NbZnGaAl (I-4m2) by r2SCAN meta-GGA => stiffness coefficient c11 212 GPa, stiffness coefficient c12 156 GPa, stiffness coefficient c13 55.6 GPa, stiffness coefficient c33 247 GPa, stiffness coefficient c44 95.0 GPa, stiffness coefficient c66 165 GPa
MgTi2C (P63/mmc) by r2SCAN meta-GGA => average volume per atom 15.5 A^3/atom